compound, space group, functional, gallium 4s occupation number per atom, normalized first moment of the occupied Ga 4s projected density of states about EF [eV], gallium 4p occupation number per atom, normalized first moment of the occupied Ga 4p projected density of states about EF [eV]
CoGa2La, Cmcm, DFT (r2SCAN), 1.1, -6.72, 2.1, -3.00